## Ge(111), with one H on each top Ge atom, etch step (*Ge)SiHCl2 + HCl(g) → *GeH + SiHCl3(g) (HCl breaking the last Si-Ge back bond), 1.25 nm² cell
r²SCAN+rVV10 results
Si-Cl distance at the transition state (a bond that the reaction forms): 2.73 Å
Ge-H distance at the transition state (a bond that the reaction forms): 1.83 Å
scissile Cl–H bond length in the transition structure: 1.82 Å
scissile Si–Ge bond length in the transition structure: 2.71 Å
lower limit of the transition-state imaginary vibrational frequency: 566 cm⁻¹

## 2×1-reconstructed Si₀.₅Ge₀.₅(100) surface, one Cl per dimer atom, etch step Cl(g) → Cl (on its neighbour Si), with none of the surface's bonds parted (the first reaction of Cl• near the Si-Si back bond of (*Ge)(*GeCl)(*Si)SiCl), 1.22 nm² cell
r²SCAN+rVV10 results
remark: its electronic state is in doubt; one random arrangement of the alloy; the etchant has already bound at the start; the saddle may be that of another motion
Si-Cl separation at the saddle point (bond formed in the reaction): 2.58 Å
lower limit of the imaginary vibrational frequency at the transition state: 78 cm⁻¹